First-principles data

At the r²SCAN level, ZnHfO3 in R3c (+1.5% uniaxial strain along [1-100]) shows an a-axis length of 5.335 Å, a lattice constant c of 14.27 Å, a density ρ of 8.356 g cm⁻³, a mean nearest-neighbour (NN) spacing of 2.002 Å, a shortest Zn–neighbor distance in the first coordination shell of 1.985 Å and a maximum first-shell bond length around zinc of 2.001 Å.